A C atom (bonded to 3 H and C; 4.3 Å above the adsorbate-free surface's top heavy atom) of intact adsorbed tBuCOOH on bare TiN(100) surface (surface concentration Γ = 0.86 nm⁻²) was studied in RPBE ΔSCF on r2SCAN+rVV10 geometries (remark: not checked against measurements; at best metastable, as a reacted form is lower; the hole is probably overscreened in this small cell; a charge-transfer final state, so the main line may lie higher), where its core-level C 1s binding-energy shift (relative to C bonded to 3 H and C in gaseous tBuCOOH, a mean over 3 such atoms, after adding the adsorbate-free surface's work function) equals -1.97 eV. Within r2SCAN ΔSCF, the C-Li pair (C_O–Li_i) in monoclinic HfO2 (charge -1, on the O site with 4 Hf at 2.14 to 2.25 Å, atom: C with 1 Li at 2.13 Å, 4 Hf at 2.13 to 2.18 Å and 3 O at 2.67 to 2.73 Å, part of the defect) (remark: such values missed their lab check) is found to have a core-level C 1s binding-energy shift (relative to interstitial C at charge +4) of -12.01 eV, an initial-state part of the C 1s shift (relative to interstitial C at charge +4) of -10.51 eV and a final-state (screening) part of the C 1s shift (relative to interstitial C at charge +4) of -1.50 eV. A C atom (bonded to 2 H, C and S) of intact adsorbed EtSH on unpassivated Si(111) surface in the 2×2 adatom–rest-atom structure (surface concentration Γ = 0.65 nm⁻²) was studied in r2SCAN ΔSCF on r2SCAN+rVV10 geometries (remark: not checked against measurements; the real surface's full reconstruction is left out; at best metastable, as a reacted form is lower; less sure, as electrons probably drifted into a level that the hole pulls down), where its core-level C 1s binding-energy shift (relative to C bonded to 2 H, C and S in gaseous EtSH) equals -0.46 eV and its final-state (screening) part of the C 1s shift (relative to C bonded to 2 H, C and S in gaseous EtSH) equals -2.04 eV. A C atom (in C9H24HfN3; bonded to 3 H and N; one of 3 alike) of the adsorbed product of the step O-H* + Hf(NEtMe)4 → O-Hf(NEtMe)3* + HNEtMe on amorphous SiO2 with 4.1 OH per nm² (coverage 0.69 per nm²) was studied in HSE06 ΔSCF on r2SCAN+rVV10 geometries (remark: not checked against measurements; one small patch, and a learned potential made the glass; the surface is metastable, as it has a lower form; the product may have lower forms), where its core-level C 1s binding-energy shift (relative to C bonded to 3 H and N in gaseous Hf(NEtMe)4, a mean over 4 such atoms) equals 0.33 eV. Within r2SCAN ΔSCF on r2SCAN+rVV10 geometries, a C atom (bonded to 2 H, C and Zn, and to Al of the surface; C-C 1.55 Å, C-Zn 1.98 Å, C-surface Al 2.27 Å) of intact adsorbed ZnEt2 on F-covered AlN(0001) (3 F per 4 topmost Al) (surface concentration Γ = 1.00 nm⁻²) (remark: not checked against measurements; the slab has an unscreened polarization field; at best metastable, as a reacted form is lower; a bond of the surface opens) is found to have a core-level C 1s binding-energy shift (relative to C bonded to 2 H, C and Zn in gaseous ZnEt2) of 1.52 eV, an initial-state part of the C 1s shift (relative to C bonded to 2 H, C and Zn in gaseous ZnEt2) of 2.89 eV and a final-state (screening) part of the C 1s shift (relative to C bonded to 2 H, C and Zn in gaseous ZnEt2) of -1.37 eV. Within r2SCAN ΔSCF on r2SCAN+rVV10 geometries, a C atom (in C4H10N; bonded to 2 H, N and C; one of 2 alike) of reacted Ta(NtBu)(NEt2)3 (split into C12H29N3Ta (on Si and Ti) and C4H10N (on Si and Ti)) on clean (001) face of TiSi2 in the C54 structure (surface concentration Γ = 0.64 nm⁻²) (remark: not checked against measurements; the thin slab distorts; the surface is metastable, as it has a lower form; other products may be lower) is found to have a core-level C 1s binding-energy shift (relative to C bonded to 2 H, N and C in gaseous Ta(NtBu)(NEt2)3, a mean over 6 such atoms, after adding the adsorbate-free surface's work function) of -1.32 eV, an initial-state part of the C 1s shift (relative to C bonded to 2 H, N and C in gaseous Ta(NtBu)(NEt2)3, a mean over 6 such atoms, after adding the adsorbate-free surface's work function) of 0.59 eV and a final-state (screening) part of the C 1s shift (relative to C bonded to 2 H, N and C in gaseous Ta(NtBu)(NEt2)3, a mean over 6 such atoms, after adding the adsorbate-free surface's work function) of -1.91 eV. A C atom (bonded to 2 O and C) of intact adsorbed acetic acid on bare zinc-blende ZnS(110) (surface concentration Γ = 0.82 nm⁻²) was studied in r2SCAN ΔSCF on r2SCAN+rVV10 geometries (remark: not checked against measurements; less sure, as electrons probably drifted into a level that the hole pulls down), where its core-level C 1s binding-energy shift (relative to C bonded to 2 O and C in gaseous AcOH) equals -0.87 eV and its final-state (screening) part of the C 1s shift (relative to C bonded to 2 O and C in gaseous AcOH) equals -2.41 eV. Within HSE06 ΔSCF on r2SCAN+rVV10 geometries, a C atom (bonded to 3 H and Si; one of 3 alike) of intact adsorbed SiHMe3 on amorphous Al2O3 with 7.2 F per nm² (coverage 0.90 per nm²) (remark: not checked against measurements; one small patch, and a learned potential made the glass; the surface is metastable, as it has a lower form) is found to have a core-level C 1s binding-energy shift (relative to C bonded to 3 H and Si in gaseous SiHMe3) of 0.42 eV.